Task: estimate the PET-OMat-S (machine-learned potential) result for V2AgSb3 (No. 115).
Answer: K0 98 GPa

Task: estimate the DFT (PBE) result for Co3IrSi4 (No. 146).
Answer: K0 225 GPa

Q: What does CHGNet 0.3.0 (machine-learned potential) give for Fe2BiTiO6 (No. 146)?
A: The K0 is 111 GPa.

Q: What does SevenNet-0 (machine-learned potential) give for AlGaN2 (No. 156) (lattice fixed to that of InAlN2)?
A: The K0 is 89 GPa.

Task: estimate the rVV10 result for zinc blende boron phosphide (No. 216).
Answer: K0 158 GPa
Measurements on it find a bulk modulus of 174 GPa (diamond-like).

Task: estimate the PET-OMat-S (machine-learned potential) result for Zn4Te2SSe (No. 5) (C2-type ordering).
Answer: K0 50 GPa

Task: estimate the PET-OMat-S (machine-learned potential) result for AlGaCu2Te4 (No. 82).
Answer: K0 49 GPa

Task: estimate the SevenNet-l3i5 (machine-learned potential) result for Ti2ZrTaN4 (No. 12).
Answer: K0 271 GPa

Task: estimate the SevenNet-l3i5 (machine-learned potential) result for Mg6As2BiSb (No. 39).
Answer: K0 38 GPa

Task: estimate the PET-MAD-S 1.6 (machine-learned potential) result for ZrHfB2 (No. 123).
Answer: K0 158 GPa

Q: What does PET-OMat-S (machine-learned potential) give for CrMo6WN8 (No. 6)?
A: The K0 is 347 GPa.

Q: What does DFT-LDA give for GaInCu2O4 (No. 10)?
A: The K0 is 163 GPa.

Task: estimate the MACE-MPA-0 (machine-learned potential) result for AgCoMn2Sb2 (No. 160).
Answer: K0 86 GPa

Task: estimate the MACE-MPA-0+D3(BJ) (machine-learned potential) result for GaInSeTe (No. 160).
Answer: K0 30 GPa

Task: estimate the DFT (PBEsol) result for bcc iron.
Answer: K0 226 GPa
In the lab, it shows a bulk modulus of 169.8 GPa (293 K, soft).

Task: estimate the PET-OMAD-S (machine-learned potential) result for GeC3 (No. 115).
Answer: K0 263 GPa